c-silicon, Al interstitial, charge +2, spin 1/2, about Td symmetry, nucleus: Si with 4 Si at 2.35 to 2.36 Å, 4.73 Å from the atom with the most spin, mean of 4 alike / HSE06 (remark: the isotropic part lacks core polarization) / isotropic hyperfine constant a(²⁹Si) -10.4 MHz / ²⁹Si dipolar hyperfine coupling T (A∥ = a_iso + 2T) -0.21 MHz
4H-silicon carbide (No. 186), carbon–silicon divacancy (V_C–V_Si), 4H polytype, charge -3, spin 1/2, on the hexagonal site of C and the quasi-cubic site of Si, about Cs symmetry, nucleus: Si with 4 C at 1.87 to 1.90 Å, 6.2 Å from the atom with the most spin, mean of 2 alike / r²SCAN on HSE06 geometries (remark: the isotropic part lacks core polarization) / isotropic hyperfine constant a(²⁹Si) -18.1 MHz / ²⁹Si dipolar hyperfine coupling T (A∥ = a_iso + 2T) -1.37 MHz
β-silicon nitride (No. 176), B–P defect pair (B_Si–P_Si), charge -1, spin 1/2, about C1 symmetry, nucleus: Si with 4 N at 1.73 to 1.74 Å, 4.89 Å from the atom with the most spin / HSE06 (remark: this charge is never the stable one; the isotropic part lacks core polarization) / isotropic hyperfine constant a(²⁹Si) -33.3 MHz / ²⁹Si dipolar hyperfine coupling T (A∥ = a_iso + 2T) -1.83 MHz
α-quartz silicon dioxide (No. 154), C–vacancy defect pair (C_Si–V_O), charge -1, spin 1/2, about C1 symmetry, nucleus: Si with 5 O at 1.64 to 1.88 Å, 2.79 Å from the atom with the most spin / DD-PBE0 on HSE06 geometries (remark: the isotropic part lacks core polarization) / isotropic hyperfine constant a(²⁹Si) -69.8 MHz / ²⁹Si dipolar hyperfine coupling T (A∥ = a_iso + 2T) -3.80 MHz
Si2N2O (Cmc21), vacancy of O, charge -1, spin 1/2, about C1 symmetry, nucleus: Si with 3 N at 1.79 to 1.84 Å and 1 Si at 2.38 Å, with the most spin / PBEsol on HSE06 geometries (remark: the isotropic part lacks core polarization) / isotropic hyperfine constant a(²⁹Si) 2.59 MHz / ²⁹Si dipolar hyperfine coupling T (A∥ = a_iso + 2T) -19.1 MHz